{"compound": "film of ErSi on diamond(111)", "method": "r2SCAN", "γ_int [J m-2]": 2.95}
{"compound": "Li₃PO₄(100) on top of BaMg₂Bi₂(101̄1)", "method": "r²SCAN+rVV10", "interfacial work of separation [J m-2]": 0.53, "shortest interatomic distance across the interface [Å]": 2.05, "interfacial dipole [eV]": -1.01}